Crystal & Symmetry & Case & Method & Result & lab value \\
\hline
D022 Al$_3$Ta & - & - & DFT (r2SCAN) & ρ$_{calc}$ 6.95 g/cc; cohesive energy E$_c$ 5.05 eV/atom; electronic density of states at the Fermi level N(E$_F$) 0.16 per eV per atom & density 6.889 g/cm³ (X-ray), cohesive energy 4.79 eV per atom (DO22, derived from heat of formation) \\
byströmite (MgSb$_2$O$_6$) & - & - & DFT (r2SCAN) & ρ$_{calc}$ 5.99 g/cc; energy above the convex hull of competing phases -139 meV atom⁻¹; cohesive energy E$_c$ 4.60 eV/atom & density 5.99 g/cm³ (byströmite, calculated from X-ray cell) \\
NbAgCl$_6$ & R3 & - & r²SCAN+rVV10 & ρ$_{calc}$ 3.43 g/cc; energy above the convex hull of competing phases 12 meV atom⁻¹; cohesive energy E$_c$ 3.57 eV/atom & - \\
Pt$_2$TaLi & I4/mmm & - & DFT (r2SCAN) & ρ$_{calc}$ 16.23 g/cc; energy above the convex hull of competing phases 21 meV atom⁻¹; cohesive energy E$_c$ 5.92 eV/atom; electronic density of states at the Fermi level N(E$_F$) 0.13 per eV per atom & - \\
Na$_2$SiTe$_3$ & P$\bar{1}$ & - & r²SCAN+rVV10 & ρ$_{calc}$ 4.11 g/cc; energy above the convex hull of competing phases 40 meV atom⁻¹; cohesive energy E$_c$ 3.06 eV/atom & - \\
RbTaO$_4$H$_2$ & Ama2 & - & DFT (r2SCAN) & ρ$_{calc}$ 6.12 g/cc; energy above the convex hull of competing phases 4 meV atom⁻¹; cohesive energy E$_c$ 5.27 eV/atom & - \\
Y$_2$O$_3$ & R$\bar{3}$c & - & DFT (r2SCAN) & ρ$_{calc}$ 5.15 g/cc; energy above the convex hull of competing phases 50 meV atom⁻¹; cohesive energy E$_c$ 7.17 eV/atom & Y2O3 (Ia-3): cohesive energy 6.92 eV per atom; Y2O3 (cubic, Ia-3): density 5.03 g/cm³ (theoretical density) \\
CdCuSc & P$\bar{6}$2m & - & DFT-PBEsol & ρ$_{calc}$ 6.90 g/cc; electronic density of states at the Fermi level N(E$_F$) 0.82 per eV per atom & - \\
In$_2$GeS$_2$ & R$\bar{3}$m & - & r²SCAN+rVV10 & ρ$_{calc}$ 4.73 g/cc; cohesive energy E$_c$ 3.65 eV/atom & - \\
In$_4$Pt$_2$Mg & P4/mmm & - & DFT-PBE & ρ$_{calc}$ 9.93 g/cc; energy above the convex hull of competing phases 87 meV atom⁻¹; cohesive energy E$_c$ 3.49 eV/atom; electronic density of states at the Fermi level N(E$_F$) 0.33 per eV per atom & - \\
KPH$_2$ & Imm2 & - & DFT (r2SCAN) & ρ$_{calc}$ 1.48 g/cc; energy above the convex hull of competing phases -48 meV atom⁻¹; cohesive energy E$_c$ 2.58 eV/atom & - \\
CuLi$_2$KF$_5$ & Amm2 & - & DFT (r2SCAN) & ρ$_{calc}$ 3.40 g/cc; energy above the convex hull of competing phases 78 meV atom⁻¹; cohesive energy E$_c$ 4.03 eV/atom & - \\
Ba$_2$NH & P$\bar{3}$m1 & - & r²SCAN+rVV10 & ρ$_{calc}$ 5.35 g/cc; cohesive energy E$_c$ 3.63 eV/atom & - \\
LuTeI & Cmcm & - & r²SCAN+rVV10 & ρ$_{calc}$ 6.16 g/cc; energy above the convex hull of competing phases 27 meV atom⁻¹; cohesive energy E$_c$ 4.37 eV/atom & - \\
GeN$_2$H$_4$ & P2$_1$ & - & r²SCAN+rVV10 & ρ$_{calc}$ 2.61 g/cc; energy above the convex hull of competing phases 83 meV atom⁻¹; cohesive energy E$_c$ 3.52 eV/atom & - \\
AcTe$_2$Se & Cmcm & NSP calculation & r²SCAN+rVV10 & ρ$_{calc}$ 7.36 g/cc; cohesive energy E$_c$ 4.36 eV/atom; electronic density of states at the Fermi level N(E$_F$) 0.162 per eV per atom & - \\
Cr$_2$Se$_3$ & P6$_3$/mcm & - & r²SCAN+rVV10 & ρ$_{calc}$ 5.95 g/cc; energy above the convex hull of competing phases 67 meV atom⁻¹; cohesive energy E$_c$ 3.89 eV/atom; electronic density of states at the Fermi level N(E$_F$) 0.13 per eV per atom & Cr2Se3 (M (monoclinic, I2/m), C2/m): density 5.84 g/cm³ (X-ray density); Cr2Se3 (phase not stated): cohesive energy 3.47 eV per atom (heats of formation) \\
La$_2$C$_2$I & C2/c & - & DFT (r2SCAN) & ρ$_{calc}$ 5.84 g/cc; cohesive energy E$_c$ 5.74 eV/atom; electronic density of states at the Fermi level N(E$_F$) 0.407 per eV per atom & - \\
CuI & P4/nmm & - & r²SCAN+D4 & ρ$_{calc}$ 5.96 g/cc & CuI (marshite, F-43m): density 5.62 g/cm³ (298 K) \\
Ag$_4$IBr$_4$Cl & Cm & - & DFT (r2SCAN) & ρ$_{calc}$ 5.65 g/cc; energy above the convex hull of competing phases 36 meV atom⁻¹; cohesive energy E$_c$ 2.32 eV/atom & - \\
Rh2PdH2 & I4/mmm & - & DFT (r2SCAN) & ρ$_{calc}$ 10.94 g/cc; energy above the convex hull of competing phases 104 meV atom⁻¹; cohesive energy E$_c$ 3.88 eV/atom; electronic density of states at the Fermi level N(E$_F$) 0.73 per eV per atom & - \\
AuNa$_2$ & P6/mmm & - & DFT (r2SCAN) & ρ$_{calc}$ 6.38 g/cc; cohesive energy E$_c$ 2.05 eV/atom; electronic density of states at the Fermi level N(E$_F$) 0.287 per eV per atom & - \\
KLuMgCN$_2$F$_4$ & Pnma & - & DFT (r2SCAN) & ρ$_{calc}$ 4.03 g/cc; energy above the convex hull of competing phases 77 meV atom⁻¹; cohesive energy E$_c$ 5.40 eV/atom & - \\
Ga$_2$O$_3$ & R3m & - & r²SCAN+rVV10 & ρ$_{calc}$ 6.15 g/cc; energy above the convex hull of competing phases 83 meV atom⁻¹; cohesive energy E$_c$ 4.99 eV/atom & Ga2O3 (hexagonal): density 6.44 g/cm³; Ga2O3 (β, monoclinic, C2/m): cohesive energy 4.9031 eV per atom (0 K) \\
SnN$_2$H$_2$ & I$\bar{4}$2d & - & r²SCAN+rVV10 & ρ$_{calc}$ 3.60 g/cc; energy above the convex hull of competing phases 158 meV atom⁻¹; cohesive energy E$_c$ 3.60 eV/atom & - \\
Nb$_2$PI$_2$ & P$\bar{3}$m1 & - & DFT-PBE & ρ$_{calc}$ 5.71 g/cc; energy above the convex hull of competing phases 173 meV atom⁻¹; cohesive energy E$_c$ 4.58 eV/atom; electronic density of states at the Fermi level N(E$_F$) 0.94 per eV per atom & - \\
Nb$_2$O$_5$ & P2$_1$ & NSP calculation & DFT (r2SCAN) & ρ$_{calc}$ 4.28 g/cc; cohesive energy E$_c$ 6.72 eV/atom & Nb2O5 (phase not stated): density 4.47 g/cm³ (given as specific gravity), cohesive energy 6.79 eV per atom \\
Al$_7$Ca$_3$Li$_2$ & R$\bar{3}$m & - & DFT-PBEsol & ρ$_{calc}$ 2.24 g/cc; electronic density of states at the Fermi level N(E$_F$) 0.42 per eV per atom & - \\
NaBiMo2O8 & I-4 & - & r²SCAN+rVV10 & ρ$_{calc}$ 5.89 g/cc; energy above the convex hull of competing phases -39 meV atom⁻¹; cohesive energy E$_c$ 5.29 eV/atom & density 5.713 g/cm³ (scheelite-type, single crystal, calculated from X-ray cell) \\
HgTl$_2$S$_2$ & C2/m & - & DFT (r2SCAN) & ρ$_{calc}$ 7.42 g/cc; energy above the convex hull of competing phases 41 meV atom⁻¹; cohesive energy E$_c$ 2.43 eV/atom & - \\
ZrHg7 & Fm-3m & - & DFT (r2SCAN) & ρ$_{calc}$ 13.37 g/cc; cohesive energy E$_c$ 1.11 eV/atom; electronic density of states at the Fermi level N(E$_F$) 0.45 per eV per atom & - \\
Re$_2$B$_3$ & P6$_3$/mmc & - & DFT (r2SCAN) & ρ$_{calc}$ 13.90 g/cc; energy above the convex hull of competing phases 14 meV atom⁻¹; cohesive energy E$_c$ 7.14 eV/atom; electronic density of states at the Fermi level N(E$_F$) 0.31 per eV per atom & - \\